DFT results

A surface Zn atom (bonded to 3 O; 1.4 Å below the adsorbate-free surface's top heavy atom) beside intact adsorbed SiH4 on hydroxylated wurtzite ZnO(0001), with 5.6 bridging OH per nm² (coverage 0.92 per nm²) was studied in HSE06 ΔSCF on r²SCAN+rVV10 geometries (remark: its lab check passed, but had no case like this; the slab has an unscreened polarization field; the slab's own field lowers the top's lines by roughly 0.2 eV against the substrate's; its calibration, in a metal, may not carry over; at best metastable, as a reacted form is lower; a bond of the surface opens), where its Zn 2p3/2 core-level binding energy (CLBE, from the surface's pre-adsorption vacuum level, aligned to one measured peak) equals 1024.61 eV.